Computed values

With HSE06, we obtain for Si on In's site next to a vacancy of As in CuAu-I ordered InGaAs2 (P-4m2) (an ordered alloy) (remark: the host may rearrange around Si_In–v_As(0)) a (2+/0) CTL above the VBM of 0.43 eV and a (2+/0) CTL below the CBM of 0.20 eV.

With HSE06, we obtain for the As_Se defect in YCuSe2 (P2/m) (site 2n at 0.26 0.5 0.17) a (0/-) CTL above the VBM of 0.45 eV and a (0/-) CTL below the CBM of 1.16 eV.